First-principles data

monoclinic In$_{6}$Ga (C2/m, No. 12), Si$_\text{In}$ center (next to 2 Ga and 10 In), 1 in 24 by WC (remark: doubtful) -> density of electronic states g(E) within roughly 0.4 eV on either side of the Fermi level 0.415 states/eV per atom
monoclinic TiAg$_{2}$Cu$_{3}$Al$_{4}$ (Cm, No. 8), Li$_\text{Ag}$ center (13-fold site), 1 in 6 by HSE06 -> density of electronic states g(E) within roughly 0.4 eV on either side of the Fermi level 0.357 states/eV per atom
tetragonal TiV$_{2}$N (P4/nmm, No. 129), Hf$_\text{Ti}$ center, 1 in 8 by r²SCAN -> density of electronic states g(E) within roughly 0.4 eV on either side of the Fermi level 0.768 states/eV per atom
monoclinic ordered HfNbS$_{2.5}$Te$_{1.5}$ (Pm, No. 6) by rev-vdW-DF2 -> density of electronic states g(E) within roughly 0.4 eV on either side of the Fermi level 0.499 states/eV per atom
tetragonal Ni$_{2}$AlO$_{4}$ (I4$_{1}$/amd, No. 141), Sn$_\text{Al}$ center, 1 in 4 by PBEsol -> density of electronic states g(E) within roughly 0.4 eV on either side of the Fermi level 0.527 states/eV per atom, spin polarization P close to the Fermi level 60.18 %, total spin magnetic moment of the cell 12.99 Bohr magnetons, maximum atom-resolved spin moment 1.306 Bohr magnetons
Ba8AuAg3 (R-3m), neutral Ag vacancy, 24-atom cell by HSE06 -> density of electronic states g(E) within roughly 0.4 eV on either side of the Fermi level 0.941 states/eV per atom
monoclinic PtPdNi$_{3}$ (C2/m, No. 12), Pd$_\text{Ni}$[0] center (next to 10 Ni and 2 Pt), 30-atom cell by PBEsol -> density of electronic states g(E) within roughly 0.4 eV on either side of the Fermi level 1.467 states/eV per atom, spin polarization P close to the Fermi level -51.67 %, total spin magnetic moment of the cell 16.26 Bohr magnetons, maximum atom-resolved spin moment 0.808 Bohr magnetons
hexagonal LaPtAs (P6$_{3}$/mmc, No. 194), Al$_\text{Pt}$ center, 1 in 8 by AM05 -> density of electronic states g(E) within roughly 0.4 eV on either side of the Fermi level 0.514 states/eV per atom
monoclinic Sr$_{3}$Au$_{2}$In$_{7}$ (C2/m, No. 12), Ga$_\text{In}$ center (7-fold site), 1 in 21 by r²SCAN+SOC -> density of electronic states g(E) within roughly 0.4 eV on either side of the Fermi level 0.390 states/eV per atom
orthorhombic VIn$_{2}$Ga$_{2}$ (Fmmm, No. 69) by BEEF-vdW -> density of electronic states g(E) within roughly 0.4 eV on either side of the Fermi level 0.762 states/eV per atom, spin polarization P close to the Fermi level -18.62 %, maximum atom-resolved spin moment 0.602 Bohr magnetons
orthorhombic Ni$_{13}$Au$_{3}$ (Amm2, No. 38), Pt$_\text{Au}$ center (next to 2 Au and 10 Ni), 1 in 6 by r²SCAN -> density of electronic states g(E) within roughly 0.4 eV on either side of the Fermi level 1.123 states/eV per atom, total spin magnetic moment of the cell 18.57 Bohr magnetons, maximum atom-resolved spin moment 0.799 Bohr magnetons
monoclinic IrPt$_{11}$Pd$_{8}$Si$_{10}$ (C2, No. 5) by AM05 -> density of electronic states g(E) within roughly 0.4 eV on either side of the Fermi level 0.379 states/eV per atom